DFT results

formula, space group, theory, result
HoCuS2, Pnma, HSE06, electronic permittivity 6.37; refractive index 2.52; birefringence 0.133; reflectance below the gap 0.187; electronic polarisability 12.5 Å³ per formula unit
MgZn3Se4, P-43m, r2SCAN, specific heat at 300 K 0.352 J/(g K)